DFT results

| Formula | Functional | Remark | Activation barrier from the adsorbed reactant [eV] | Energy of the transition state relative to the gas-phase reactant [eV] |
|---|---|---|---|---|
| reaction Al(N(CH3)2)(CH3)2* → Al(CH3)2* + N(CH3)2* on Mo(321) | r²SCAN+rVV10//rev-vdW-DF2 | the same calculation in rev-vdW-DF2 missed its lab check | 0.12 | -3.31 |